θ-Al2O3 (C2/m), F on O's site next to N on O's site, charge -1, spin 1/2, on the O site with 3 Al at a mean 1.83 Å and the O site with 4 Al at a mean 1.93 Å, about C1 symmetry, nucleus: Al with 4 O at 1.78 to 1.85 Å, 2.6 Å from the atom with the most spin by DFT-HSE06 (remark: this charge is never the stable one) -> e²qQ/h of ²⁷Al 4.49 MHz, asymmetry parameter of the electric-field-gradient (EFG) tensor 0.74, spin density integrated over the atom's Voronoi cell 0.206 electrons, spin-up minus spin-down s occupation in the atom's PAW sphere 0.026 electrons, integrated p spin density inside the atomic PAW sphere 0.035 electrons, d-orbital spin population in the atom's PAW sphere 0.017 electrons
2H-aluminum nitride, Ti–C defect pair (Ti_Al–C_N), charge +1, spin 1/2, about C3v symmetry, nucleus: Al with 4 N at 1.89 to 1.90 Å, 4.32 Å from the atom with the most spin, mean of 6 alike by r2SCAN on HSE06 geometries (remark: the sign means little, as η is near 1) -> e²qQ/h of ²⁷Al 1.21 MHz